A native zirconium interstitial (Zrᵢ) in orthorhombic zirconium monosilicide (Cmcm) was studied in PBEsol + transition-state theory with r²SCAN vibrations (remark: the same calculation in r2SCAN missed its lab check on diffusion in compounds; its lowest form is Zr on Si's site plus Si interstitial; a lower path may exist), where its base-10 logarithm of the c-axis defect diffusivity in cm²/s at 300 °C equals -11.5.